At the HSE06 on r2SCAN geometries level, an O atom (bonded to 1 In, 1 Ga and 1 Zn at 1.82 to 2.04 Å) in a-InGaZnO4 (cooling rate 270 K/ps) (quenched structure 3, no defects) (remark: such values missed their lab check; a learned potential made the glass) shows a ¹⁷O quadrupole coupling constant (C_Q) of 6.06 MHz.